Calculations on Co2O(PO4) in No. 15 with HSE06 yield a theoretical E_g (direct) of 2.33 eV.
Calculations on K2ReOBr5 in No. 107 with HSE06 yield a theoretical E_g (direct) of 2.20 eV, a theoretical E_g (with SOC) of 2.11 eV and a theoretical direct band gap with SOC of 2.23 eV.
With HSE06, we obtain for Ba4SiSb4 in No. 137 a theoretical E_g (direct) of 0.54 eV, a theoretical E_g (with SOC) of 0.35 eV and a theoretical direct band gap with SOC of 0.39 eV.
With r2SCAN, we obtain for NaSc3(H2PO3)6(HPO3)2 in No. 2 a theoretical E_g (direct) of 5.74 eV.
Calculations on CsGaHP3O10 in No. 29 with HSE06 yield a theoretical E_g (direct) of 7.01 eV and a theoretical E_g (with SOC) of 7.01 eV.
Calculations on C14H8I2N4 in No. 14 with r²SCAN+rVV10 yield a theoretical E_g (direct) of 2.29 eV and a theoretical E_g (with SOC) of 2.05 eV.
With HSE06, we obtain for Dy5Ho3N8 in R-3m (remark: 4f levels left out) a theoretical E_g (direct) of 0.86 eV.
With HSE06, we obtain for C20H10ClFN2O in No. 2 a theoretical E_g (direct) of 2.15 eV and a theoretical E_g (with SOC) of 2.15 eV.